Computed values

- NiLi6 (R-3m): PET-OMat-S (machine-learned potential) frequency of the lowest Γ-point optical mode (negative values denote imaginary frequencies) 119.6 cm-1
- In3Al2N2P3 (R3m): GAM cell volume per atom 19.8 Å3/atom
- C5H6N2O5 (P-1), pressurized to 2 GPa: r2SCAN0 calculated Eg^dir 4.647 eV
- FePdNi (Ama2): PET-OMat-S (machine-learned potential) (remark: without LO-TO splitting) highest-frequency Γ mode without LO–TO splitting 242 cm-1
- C6H12N2S4 (P-1), at 1 GPa: rVV10 direction-averaged hole mass mh (harmonic mean) 1.758 m_e
- BaSrLaTaO6 (Cm), -3% uniaxial strain along [001]: DFT (PBEsol) E(ε) − E(0) 7.483 meV/atom, stress along the uniaxial loading direction (positive for tension) -4.988 GPa
- MgV2O4 (R3m): PET-OMat-S (machine-learned potential) (remark: not the ground state; without LO-TO splitting) highest-frequency Γ mode without LO–TO splitting 647 cm-1
- Bi2Ge2O7 (C2/m): mTASK photon energy at which the absorption coefficient reaches 10 μm⁻¹ 4.971 eV, 589 nm reflectivity 10.39 %, n at 589 nm 1.952, absorption index k at 589 nm 0.000, n at 193 nm 2.462, absorption index k at 193 nm 0.727